Calculated properties

low-density non-crystalline InGaZnO4 (mass density 5.24 g/cm³), O atom (bonded to 1 In and 2 Ga; 3.45 Å from the defect) at an O vacancy holding one H (charge +1; as H on metal; the missing O was bonded to 2 Ga and 1 Zn; nearest metals Ga at 1.8 Å, Zn at 2.0 Å, Ga at 2.7 Å, Zn at 3.1 Å and Zn at 3.6 Å) by HSE06 on r²SCAN geometries (remark: such values missed their lab check; a learned potential made the glass) => ¹⁷O quadrupolar coupling constant C_Q 5.95 MHz